Calculated properties

hexagonal InAlO3 (P63/mmc, #194); an optimally tuned hybrid (PBE-based); tuned share of exact exchange at short range 32.1 %; spread of the Wannier function that it's tuned on 0.97 Å²
orthorhombic Ag3AsS4 (Pmn21, #31); an optimally tuned hybrid (PBE-based); tuned share of exact exchange at short range 24.7 %; spread of the Wannier function that it's tuned on 3.26 Å²
monoclinic Ag2CdSiSe3S (Cm, #8); an optimally tuned hybrid (PBE-based); tuned share of exact exchange at short range 32.5 %; spread of the Wannier function that it's tuned on 2.40 Å²
tetragonal Cd2PbSiP4 (I-4, #82); an optimally tuned hybrid (PBE-based); tuned share of exact exchange at short range 20.4 %; spread of the Wannier function that it's tuned on 4.15 Å²